Simulation summary

formula & space group & case & theory & remark & result \\
\hline
the reaction Ir(cod)(Cp)* → Ir(Cp)* + cod* on Ir(111) precovered with 5.6 CO per nm² & - & 1.61 nm² cell, cod: 1,5-cyclooctadiene & rev-vdW-DF2 & the barrier may be too high, as the path starts above the reactants' lowest state; DFT didn't follow the whole path & Ir-C distance in the transition state (breaking bond) 2.27 Å; magnitude of the transition state's imaginary frequency (rigid slab) 159 cm-1; net Bader charge on the adsorbate in the transition state 0.67 e; zero-point correction to the forward barrier -0.16 eV \\
near-interfacial O vacancy in the HfO2/GaAs(001) heterostructure (Ga-terminated substrate) & - & 3.5 Å into the amorphous HfO2 from interface 2, the lower cation-terminated (001) face of GaAs against HfO2, at a site bonded to 2 Hf & HSE06 & one site in one model; one charge is only metastable; includes a wider rearrangement of the stack; the defect moves or rebonds away from this site; a lower structure may be missing; this method missed its lab check; includes rebonding & vertical level above valence band of GaAs (charge +1 to +2) 0.56 eV; relaxation energy after the vertical transition (charge +1 to +2) 1.97 eV; mass-weighted displacement ΔQ between the charge states (+2/+1) 22.8 amu^½ Å \\
(001)-oriented hydroxylated monoclinic HfO2 with 7.6 bridging OH per nm² & - & recoil ejection of H from the surface, outermost H atom with 1 H-O bond to the surface, 6.641 eV recoil along the outward surface normal, 1.06 nm² cell, 0 K, single trajectory & r2SCAN molecular dynamics & - & kinetic energy of the H along the normal (at 1.57 fs) 4.94 eV; kinetic energy of the H along the normal (at 3.53 fs) 2.33 eV; kinetic energy of the H along the normal (at 6.69 fs) 0.72 eV; kinetic energy of the H along the normal (at 11.82 fs) 0.42 eV; kinetic energy of the H along the normal (at 17.66 fs) 0.39 eV \\
WOCl4 adsorbed on the O-precovered (12.1 nm⁻²), Si-terminated (112) surface of tetragonal WSi2 & - & periodic surface cell of 1.24 square nanometres & optB88-vdW//rev-vdW-DF2 & the same calculation in rev-vdW-DF2 missed its lab check on clean surfaces; the surface itself rearranges; it may split as it lands; may include a further rebuilding of the surface & adsorption energy (negative if bound) -1.62 eV \\
Rh & Fm-3m & solute element Si at the (111)-oriented free surface, unreconstructed stepped (332) surface, 12.3 Å wide terraces, close-packed B steps with triangular microfacets, decorated with one Si adatom every 8.0 Å along the edge & GGA-PBEsol & - & height above the unrelaxed step edge -0.35 Å; offset from the unrelaxed step edge towards the lower terrace 2.03 Å; shortest Si-Rh distance 2.31 Å \\
Pt adatom on freestanding 1H-MoS2 (monolayer) with one Mo atom substituted by Re & - & - & rev-vdW-DF2 on r2SCAN+rVV10 geometries & not checked against measurements; the top is a crossing of two electronic states; a lower state that displaces an atom of the sheet isn't counted & barrier to pass through the sheet from its deepest site 3.87 eV \\
C-substituted GaP (F-43m, 1.56% C occupancy on the P site, 3.9×10²⁰ cm⁻³) & - & non-SOC calculation, ordered array of neutral impurities, host at its undoped r2SCAN lattice constants & LAK on r2SCAN geometries & not checked against measurements & band velocity relative to the undoped band's (corrected for the array's band folding, at the Fermi surface) 0.98; spectral weight kept by the unfolded band (at the Fermi surface) 99 %; share of the band on C (at the Fermi surface) 1.5 %; share of the band on the replaced atom before doping (at the Fermi surface) 1.1 % \\
atomic H adsorbed on Al-terminated RuAl(100) precovered with 2.5 Me-amd per nm² & - & 1.61 nm² cell, Me-amd: N,N'-dimethylacetamidinate & RPBE//rev-vdW-DF2 & the same calculation in rev-vdW-DF2 missed its lab check on clean surfaces; the clean surface's cell may differ in width & change in adsorption energy from the clean surface (positive if weaker) -0.07 eV \\
Nb_2 cluster supported on a WSe2 monolayer & - & most stable cluster geometry obtained, surface reaction not included & HSE06+D3(BJ)//r2SCAN+rVV10 & the same calculation in r2SCAN+rVV10 missed its lab check; the intact adatom is only metastable & binding energy per atom against isolated adatoms (positive if bound) 0.93 eV; energy to detach one atom as an isolated adatom 1.86 eV \\
Aurivillius-phase SrBi2Ta2O9 & Cmc21 & Ir on Ta's site & r²SCAN & - & Bader charge of the Ir atom (defect charge -2) 1.59 e \\
amorphous phase of InGaZnO4 (3 K/ps quench) & - & hydroxyl's O at interstitial H (charge +1) & r2SCAN with half a core hole & such values missed their lab check; a learned potential made the glass; some sites include a lasting rearrangement of the glass & shift of the centroid of the O K-edge absorption (relative to the same atom without the defect, mean over the 4 sites where it's bonded to 1 In and 1 Ga) 1.76 eV; shift of the centroid of the O K-edge absorption (relative to the same atom without the defect, mean over the 3 sites where it's bonded to 1 In, 1 Ga and 1 Zn) 1.24 eV; shift of the centroid of the O K-edge absorption (relative to the same atom without the defect, mean over the 3 sites where it's bonded to 1 In and 1 Zn) 1.22 eV; shift of the centroid of the O K-edge absorption (relative to the same atom without the defect, mean over the 4 sites where it's bonded to 1 In and 2 Zn) 1.34 eV \\
homogeneous gas-phase protolytic reaction between Ti(OH)I3 and H2O producing Ti(OH)2I2 and HI & - & - & transition-state theory with Eckart tunneling on PBE0-D3(BJ)//ωB97X-D3(BJ) & the same calculation in ωB97M-V missed its lab check on rates; a structure keeps a stray imaginary mode & log10 of the rate constant in cm³ molecule⁻¹ s⁻¹ (100 °C, high-pressure limit) -17.3; log10 of the rate constant in cm³ molecule⁻¹ s⁻¹ (200 °C, high-pressure limit) -16.5; log10 of the rate constant in cm³ molecule⁻¹ s⁻¹ (300 °C, high-pressure limit) -15.9; log10 of the rate constant in cm³ molecule⁻¹ s⁻¹ (400 °C, high-pressure limit) -15.4 \\